Boltzmann equation in the hybrid HSE06 predicts that HgCd4Te5 [I-4] (temperature: 300) has a mean lattice thermal conductivity at 300 K by the Boltzmann equation in HSE06 of 2.44 W/(m K), a lattice thermal conductivity in its worst direction at 300 K by the Boltzmann equation in HSE06 of 2.39 W/(m K), a ratio of the best direction's lattice thermal conductivity to the worst's at 300 K by the Boltzmann equation in HSE06 of 1.04, a mean width of the phonons, as a share of their frequency, at 300 K by the Boltzmann equation in HSE06 of 3.29 % and a share of the lattice thermal conductivity that is tunnelling between modes at 300 K by the Boltzmann equation in HSE06 of 4.06 %.
Boltzmann equation in the hybrid HSE06 gives TlYSe2 [R-3m] (temperature: 300) a mean lattice thermal conductivity at 300 K by the Boltzmann equation in HSE06 of 1.19 W/(m K), a lattice thermal conductivity in its worst direction at 300 K by the Boltzmann equation in HSE06 of 0.76 W/(m K), a ratio of the best direction's lattice thermal conductivity to the worst's at 300 K by the Boltzmann equation in HSE06 of 1.85, a mean width of the phonons, as a share of their frequency, at 300 K by the Boltzmann equation in HSE06 of 5.10 % and a share of the lattice thermal conductivity that is tunnelling between modes at 300 K by the Boltzmann equation in HSE06 of 6.34 %.
Boltzmann equation in the hybrid HSE06 gives Cr2TeO6 [P42/mnm] (temperature: 300) (remark: without scattering by spins) a mean lattice thermal conductivity at 300 K by the Boltzmann equation in HSE06 of 45.99 W/(m K), a lattice thermal conductivity in its worst direction at 300 K by the Boltzmann equation in HSE06 of 41.43 W/(m K) and a ratio of the best direction's lattice thermal conductivity to the worst's at 300 K by the Boltzmann equation in HSE06 of 1.33.
Boltzmann equation in the hybrid HSE06 predicts that NaP4N7 [C2/c] (temperature: 300) has a mean lattice thermal conductivity at 300 K by the Boltzmann equation in HSE06 of 18.72 W/(m K), a lattice thermal conductivity in its worst direction at 300 K by the Boltzmann equation in HSE06 of 10.89 W/(m K), a ratio of the best direction's lattice thermal conductivity to the worst's at 300 K by the Boltzmann equation in HSE06 of 2.64, a mean width of the phonons, as a share of their frequency, at 300 K by the Boltzmann equation in HSE06 of 0.89 % and a share of the lattice thermal conductivity that is tunnelling between modes at 300 K by the Boltzmann equation in HSE06 of 2.90 %.
Boltzmann equation in the hybrid HSE06 gives Fe2GeO4 [Fd-3m] (temperature: 300) (remark: without scattering by spins, k-mesh untested) a mean lattice thermal conductivity at 300 K by the Boltzmann equation in HSE06 of 11.52 W/(m K), a lattice thermal conductivity in its worst direction at 300 K by the Boltzmann equation in HSE06 of 10.77 W/(m K) and a ratio of the best direction's lattice thermal conductivity to the worst's at 300 K by the Boltzmann equation in HSE06 of 1.10.
Boltzmann equation in the hybrid HSE06 gives Cd3Ti2O7 [Cmc2_1] (temperature: 300) a mean lattice thermal conductivity at 300 K by the Boltzmann equation in HSE06 of 2.50 W/(m K), a lattice thermal conductivity in its worst direction at 300 K by the Boltzmann equation in HSE06 of 2.50 W/(m K), a ratio of the best direction's lattice thermal conductivity to the worst's at 300 K by the Boltzmann equation in HSE06 of 1.00, a mean width of the phonons, as a share of their frequency, at 300 K by the Boltzmann equation in HSE06 of 4.52 % and a share of the lattice thermal conductivity that is tunnelling between modes at 300 K by the Boltzmann equation in HSE06 of 30.00 %.
Boltzmann equation in the hybrid HSE06 predicts that Ca2BiScO6 [P21/c] (temperature: 300) has a mean lattice thermal conductivity at 300 K by the Boltzmann equation in HSE06 of 4.13 W/(m K), a lattice thermal conductivity in its worst direction at 300 K by the Boltzmann equation in HSE06 of 3.87 W/(m K), a ratio of the best direction's lattice thermal conductivity to the worst's at 300 K by the Boltzmann equation in HSE06 of 1.18, a mean width of the phonons, as a share of their frequency, at 300 K by the Boltzmann equation in HSE06 of 2.63 % and a share of the lattice thermal conductivity that is tunnelling between modes at 300 K by the Boltzmann equation in HSE06 of 12.82 %.
Boltzmann equation in the hybrid HSE06+D3 predicts that AlAsO3 [R-3] (temperature: 300) has a mean lattice thermal conductivity at 300 K by the Boltzmann equation in HSE06 of 37.41 W/(m K), a mean width of the phonons, as a share of their frequency, at 300 K by the Boltzmann equation in HSE06 of 0.84 % and a share of the lattice thermal conductivity that is tunnelling between modes at 300 K by the Boltzmann equation in HSE06 of 0.85 %.
Boltzmann equation in the hybrid HSE06+D3 gives MoBr3 (molybdenum tribromide) [P6_3/mcm] (temperature: 300) (remark: without scattering by spins) a mean lattice thermal conductivity at 300 K by the Boltzmann equation in HSE06 of 2.37 W/(m K), a lattice thermal conductivity in its worst direction at 300 K by the Boltzmann equation in HSE06 of 0.65 W/(m K) and a ratio of the best direction's lattice thermal conductivity to the worst's at 300 K by the Boltzmann equation in HSE06 of 8.97.
Boltzmann equation in the hybrid HSE06 predicts that MnTaO4 [P-1] (temperature: 300) (remark: without scattering by spins) has a mean lattice thermal conductivity at 300 K by the Boltzmann equation in HSE06 of 7.83 W/(m K), a lattice thermal conductivity in its worst direction at 300 K by the Boltzmann equation in HSE06 of 4.56 W/(m K) and a ratio of the best direction's lattice thermal conductivity to the worst's at 300 K by the Boltzmann equation in HSE06 of 2.31.
Boltzmann equation in the hybrid HSE06 gives AgHg2InSe4 [I-42m] (temperature: 300) (remark: k-mesh untested) a mean lattice thermal conductivity at 300 K by the Boltzmann equation in HSE06 of 0.85 W/(m K), a lattice thermal conductivity in its worst direction at 300 K by the Boltzmann equation in HSE06 of 0.80 W/(m K) and a ratio of the best direction's lattice thermal conductivity to the worst's at 300 K by the Boltzmann equation in HSE06 of 1.09.
Boltzmann equation in the hybrid HSE06 gives β-silicon nitride (temperature: 300, grain: 1) a mean lattice thermal conductivity at 300 K by the Boltzmann equation in HSE06 of 200.33 W/(m K), a lattice thermal conductivity in its worst direction at 300 K by the Boltzmann equation in HSE06 of 137.87 W/(m K), a ratio of the best direction's lattice thermal conductivity to the worst's at 300 K by the Boltzmann equation in HSE06 of 2.36, a mean width of the phonons, as a share of their frequency, at 300 K by the Boltzmann equation in HSE06 of 0.17 %, a share of the lattice thermal conductivity that is tunnelling between modes at 300 K by the Boltzmann equation in HSE06 of 0.10 % and a mean lattice thermal conductivity in grains of 1 nm at 300 K by the Boltzmann equation in HSE06 of 2.72 W/(m K). In the lab, it shows a thermal conductivity of 30 W/(m K) (ceramic, hot-pressed, average of commercial grades).
Boltzmann equation in the hybrid HSE06 gives MgZnSeS [P3m1] (temperature: 300) a mean lattice thermal conductivity at 300 K by the Boltzmann equation in HSE06 of 12.41 W/(m K), a lattice thermal conductivity in HSE06 at 300 K in the worst direction of 12.2 W/(m K), a ratio of the best direction's lattice thermal conductivity to the worst's at 300 K by the Boltzmann equation in HSE06 of 1.06, a mean width of the phonons, as a share of their frequency, at 300 K by the Boltzmann equation in HSE06 of 1.60 % and a share of the lattice thermal conductivity that is tunnelling between modes at 300 K by the Boltzmann equation in HSE06 of 1.00 %.
Boltzmann equation in the hybrid HSE06 predicts that EuMnSbF [P4/nmm] (temperature: 300) (remark: without scattering by spins) has a mean lattice thermal conductivity at 300 K by the Boltzmann equation in HSE06 of 2.87 W/(m K), a lattice thermal conductivity in its worst direction at 300 K by the Boltzmann equation in HSE06 of 2.12 W/(m K) and a ratio of the best direction's lattice thermal conductivity to the worst's at 300 K by the Boltzmann equation in HSE06 of 1.53.
Boltzmann equation in the hybrid HSE06 gives BiAlO3 [Pcca] (temperature: 300) a mean lattice thermal conductivity at 300 K by the Boltzmann equation in HSE06 of 4.37 W/(m K), a lattice thermal conductivity in its worst direction at 300 K by the Boltzmann equation in HSE06 of 2.66 W/(m K), a ratio of the best direction's lattice thermal conductivity to the worst's at 300 K by the Boltzmann equation in HSE06 of 2.29, a mean width of the phonons, as a share of their frequency, at 300 K by the Boltzmann equation in HSE06 of 2.11 % and a share of the lattice thermal conductivity that is tunnelling between modes at 300 K by the Boltzmann equation in HSE06 of 11.05 %.
Boltzmann equation in the hybrid HSE06+D3 predicts that GeCl [R-3m] (temperature: 300) has a mean lattice thermal conductivity at 300 K by the Boltzmann equation in HSE06 of 1.75 W/(m K), a mean width of the phonons, as a share of their frequency, at 300 K by the Boltzmann equation in HSE06 of 7.10 % and a share of the lattice thermal conductivity that is tunnelling between modes at 300 K by the Boltzmann equation in HSE06 of 6.00 %.
Boltzmann equation in the hybrid HSE06 predicts that Cu3PSe4 (copper selenophosphate) [I-42m] (temperature: 300) has a mean lattice thermal conductivity at 300 K by the Boltzmann equation in HSE06 of 2.40 W/(m K), a lattice thermal conductivity in its worst direction at 300 K by the Boltzmann equation in HSE06 of 2.33 W/(m K), a ratio of the best direction's lattice thermal conductivity to the worst's at 300 K by the Boltzmann equation in HSE06 of 1.09, a mean width of the phonons, as a share of their frequency, at 300 K by the Boltzmann equation in HSE06 of 4.89 % and a share of the lattice thermal conductivity that is tunnelling between modes at 300 K by the Boltzmann equation in HSE06 of 5.71 %.
Boltzmann equation in the hybrid HSE06 predicts that c-boron phosphide (temperature: 300) has a mean lattice thermal conductivity at 300 K by the Boltzmann equation in HSE06 of 554.73 W/(m K), a lattice thermal conductivity in its worst direction at 300 K by the Boltzmann equation in HSE06 of 554.73 W/(m K), a ratio of the best direction's lattice thermal conductivity to the worst's at 300 K by the Boltzmann equation in HSE06 of 1.00, a mean width of the phonons, as a share of their frequency, at 300 K by the Boltzmann equation in HSE06 of 0.14 % and a share of the lattice thermal conductivity that is tunnelling between modes at 300 K by the Boltzmann equation in HSE06 of 0.11 %. Measurements on it find a thermal conductivity of 4.6 W/(cm K) (zincblende).
Boltzmann equation in the hybrid HSE06 gives B3 beryllium selenide (temperature: 300) a mean lattice thermal conductivity at 300 K by the Boltzmann equation in HSE06 of 109.45 W/(m K), a lattice thermal conductivity in its worst direction at 300 K by the Boltzmann equation in HSE06 of 109.45 W/(m K), a ratio of the best direction's lattice thermal conductivity to the worst's at 300 K by the Boltzmann equation in HSE06 of 1.00, a mean width of the phonons, as a share of their frequency, at 300 K by the Boltzmann equation in HSE06 of 0.20 % and a share of the lattice thermal conductivity that is tunnelling between modes at 300 K by the Boltzmann equation in HSE06 of 0.00 %.
Boltzmann equation in the hybrid HSE06 gives ilmenite-type MnSnO3 [R-3] (temperature: 300) (remark: without scattering by spins) a mean lattice thermal conductivity at 300 K by the Boltzmann equation in HSE06 of 8.04 W/(m K), a lattice thermal conductivity in its worst direction at 300 K by the Boltzmann equation in HSE06 of 6.61 W/(m K) and a ratio of the best direction's lattice thermal conductivity to the worst's at 300 K by the Boltzmann equation in HSE06 of 1.33.
Boltzmann equation in the hybrid HSE06 gives Mg2ZnO3 [Immm] (temperature: 300) a mean lattice thermal conductivity at 300 K by the Boltzmann equation in HSE06 of 16.68 W/(m K), a lattice thermal conductivity in its worst direction at 300 K by the Boltzmann equation in HSE06 of 15.12 W/(m K), a ratio of the best direction's lattice thermal conductivity to the worst's at 300 K by the Boltzmann equation in HSE06 of 1.25, a mean width of the phonons, as a share of their frequency, at 300 K by the Boltzmann equation in HSE06 of 1.99 % and a share of the lattice thermal conductivity that is tunnelling between modes at 300 K by the Boltzmann equation in HSE06 of 3.24 %.
Boltzmann equation in the hybrid HSE06 predicts that Ra5Ta4O15 [P-3m1] (temperature: 300) has a mean lattice thermal conductivity at 300 K by the Boltzmann equation in HSE06 of 2.29 W/(m K), a lattice thermal conductivity in its worst direction at 300 K by the Boltzmann equation in HSE06 of 1.77 W/(m K), a ratio of the best direction's lattice thermal conductivity to the worst's at 300 K by the Boltzmann equation in HSE06 of 1.45, a mean width of the phonons, as a share of their frequency, at 300 K by the Boltzmann equation in HSE06 of 2.42 % and a share of the lattice thermal conductivity that is tunnelling between modes at 300 K by the Boltzmann equation in HSE06 of 16.94 %.
Boltzmann equation in the hybrid HSE06+D3 predicts that Tl2Te3O7 [P-1] (temperature: 300) (remark: relaxed again to a volume 11% smaller than its try's) has a mean lattice thermal conductivity at 300 K by the Boltzmann equation in HSE06 of 0.81 W/(m K), a lattice thermal conductivity in its worst direction at 300 K by the Boltzmann equation in HSE06 of 0.528 W/(m K), a ratio of the best direction's lattice thermal conductivity to the worst's at 300 K by the Boltzmann equation in HSE06 of 2.07, a mean width of the phonons, as a share of their frequency, at 300 K by the Boltzmann equation in HSE06 of 4.61 % and a share of the lattice thermal conductivity that is tunnelling between modes at 300 K by the Boltzmann equation in HSE06 of 38.35 %.
Boltzmann equation in the hybrid HSE06 gives TlPd2Se3 [P-3m1] (temperature: 300) a mean lattice thermal conductivity at 300 K by the Boltzmann equation in HSE06 of 1.03 W/(m K), a lattice thermal conductivity in its worst direction at 300 K by the Boltzmann equation in HSE06 of 0.21 W/(m K), a ratio of the best direction's lattice thermal conductivity to the worst's at 300 K by the Boltzmann equation in HSE06 of 6.85, a mean width of the phonons, as a share of their frequency, at 300 K by the Boltzmann equation in HSE06 of 2.30 % and a share of the lattice thermal conductivity that is tunnelling between modes at 300 K by the Boltzmann equation in HSE06 of 10.88 %.
Boltzmann equation in the hybrid HSE06+D3 predicts that SnP2S6 [R3] (temperature: 300) has a mean lattice thermal conductivity at 300 K by the Boltzmann equation in HSE06 of 5.51 W/(m K), a lattice thermal conductivity in its worst direction at 300 K by the Boltzmann equation in HSE06 of 1.75 W/(m K), a ratio of the best direction's lattice thermal conductivity to the worst's at 300 K by the Boltzmann equation in HSE06 of 4.24, a mean width of the phonons, as a share of their frequency, at 300 K by the Boltzmann equation in HSE06 of 1.05 % and a share of the lattice thermal conductivity that is tunnelling between modes at 300 K by the Boltzmann equation in HSE06 of 1.26 %.
Boltzmann equation in the hybrid HSE06 gives Cd5OS4 [I-4m2] (temperature: 300) a mean lattice thermal conductivity at 300 K by the Boltzmann equation in HSE06 of 7.89 W/(m K), a lattice thermal conductivity in its worst direction at 300 K by the Boltzmann equation in HSE06 of 6.20 W/(m K), a ratio of the best direction's lattice thermal conductivity to the worst's at 300 K by the Boltzmann equation in HSE06 of 1.41, a mean width of the phonons, as a share of their frequency, at 300 K by the Boltzmann equation in HSE06 of 1.31 % and a share of the lattice thermal conductivity that is tunnelling between modes at 300 K by the Boltzmann equation in HSE06 of 1.74 %.
Boltzmann equation in the hybrid HSE06 gives MgZrO3 (magnesium zirconate) [R-3] (temperature: 300, grain: 20) a mean lattice thermal conductivity at 300 K by the Boltzmann equation in HSE06 of 8.63 W/(m K), a lattice thermal conductivity in its worst direction at 300 K by the Boltzmann equation in HSE06 of 8.56 W/(m K), a ratio of the best direction's lattice thermal conductivity to the worst's at 300 K by the Boltzmann equation in HSE06 of 1.03, a mean width of the phonons, as a share of their frequency, at 300 K by the Boltzmann equation in HSE06 of 1.98 %, a share of the lattice thermal conductivity that is tunnelling between modes at 300 K by the Boltzmann equation in HSE06 of 4.86 % and a mean lattice thermal conductivity in HSE06 at 300 K in grains of 20 nm of 3.23 W/(m K).
Boltzmann equation in the hybrid HSE06 gives BaRuO4 [I4_1/a] (temperature: 300) (remark: without scattering by spins) a mean lattice thermal conductivity at 300 K by the Boltzmann equation in HSE06 of 1.53 W/(m K), a lattice thermal conductivity in its worst direction at 300 K by the Boltzmann equation in HSE06 of 1.32 W/(m K) and a ratio of the best direction's lattice thermal conductivity to the worst's at 300 K by the Boltzmann equation in HSE06 of 1.24.
Boltzmann equation in the hybrid HSE06 gives SrCu2O3 [Cmmm] (temperature: 300) (remark: without scattering by spins) a mean lattice thermal conductivity at 300 K by the Boltzmann equation in HSE06 of 7.69 W/(m K), a lattice thermal conductivity in its worst direction at 300 K by the Boltzmann equation in HSE06 of 4.22 W/(m K) and a ratio of the best direction's lattice thermal conductivity to the worst's at 300 K by the Boltzmann equation in HSE06 of 2.51.
Boltzmann equation in the hybrid HSE06 predicts that Bi2NiO6 [P4_2/mnm] (temperature: 300) (remark: without scattering by spins) has a mean lattice thermal conductivity at 300 K by the Boltzmann equation in HSE06 of 12.68 W/(m K), a lattice thermal conductivity in its worst direction at 300 K by the Boltzmann equation in HSE06 of 12.12 W/(m K) and a ratio of the best direction's lattice thermal conductivity to the worst's at 300 K by the Boltzmann equation in HSE06 of 1.14.
Boltzmann equation in the hybrid HSE06 predicts that Cu2GaAlSe4 [I-4] (temperature: 300) has a mean lattice thermal conductivity at 300 K by the Boltzmann equation in HSE06 of 5.99 W/(m K), a lattice thermal conductivity in its worst direction at 300 K by the Boltzmann equation in HSE06 of 5.76 W/(m K), a ratio of the best direction's lattice thermal conductivity to the worst's at 300 K by the Boltzmann equation in HSE06 of 1.12, a mean width of the phonons, as a share of their frequency, at 300 K by the Boltzmann equation in HSE06 of 2.03 % and a share of the lattice thermal conductivity that is tunnelling between modes at 300 K by the Boltzmann equation in HSE06 of 1.74 %.
Boltzmann equation in the hybrid HSE06+D3 predicts that ThTe3 (thorium tritelluride) [P2_1/m] (temperature: 300) has a mean lattice thermal conductivity at 300 K by the Boltzmann equation in HSE06 of 2.38 W/(m K), a lattice thermal conductivity in its worst direction at 300 K by the Boltzmann equation in HSE06 of 0.91 W/(m K), a ratio of the best direction's lattice thermal conductivity to the worst's at 300 K by the Boltzmann equation in HSE06 of 3.50, a mean width of the phonons, as a share of their frequency, at 300 K by the Boltzmann equation in HSE06 of 1.20 % and a share of the lattice thermal conductivity that is tunnelling between modes at 300 K by the Boltzmann equation in HSE06 of 2.05 %.